First-principles data

Calculations on 10^17.9 cm⁻³ Ga-doped germanium grown at a temperature of 900 °C with VASP (PBEsol with hybrid band edges) yield a common logarithm of the number of holes per cubic centimeter of 17.90 and a supersaturation (μ − μ_sat) of -1.21 eV.
Calculations on Mg-doped InP (10^17.8 cm⁻³) grown at 950 °C with an anion share of 0.7 with HSE (33% exact exchange) defect energies in mass action yield a common logarithm of the number of holes per cubic centimeter of 17.73 and a log₁₀ of the charge carried by compensating defects in e per cm³ of 15.81.
With HSE (33% exact exchange) defect energies in mass action, we obtain for Zn-doped AlSb (10^19 cm⁻³) grown at 700 °C with an anion share of 0.6 a common logarithm of the number of holes per cubic centimeter of 19.00 and a supersaturation (μ − μ_sat) of -0.414 eV.
Calculations on aluminum-doped 4H-SiC with a doping concentration of 10^20.5 cm⁻³, annealed at 1200 °C after growth at 2200 °C, an anion share of 1 and a hydrogen pressure of 10^−1 bar with HSE06 defect energies in mass action (remark: hydrogen from H2 or its compound with the anion, whichever gives it the lower chemical potential) yield a common logarithm of the number of holes per cubic centimeter of 19.75 and a supersaturation (μ − μ_sat) of 0.206 eV.